| formula | symmetry | theory | B_0 [GPa] |
|---|---|---|---|
| SrPdNiZn5 | Imm2, orthorhombic | PET-OMat-S (machine-learned potential) | 52 |
| HfVSb | I4/mmm, tetragonal | DFT-r2SCAN | 132 |
| PtZn2Ga | P6_3/mmc, hexagonal | PET-OMat-S (machine-learned potential) | 113 |
| NaHSe | P2_1/m, monoclinic | BEEF-vdW | 18 |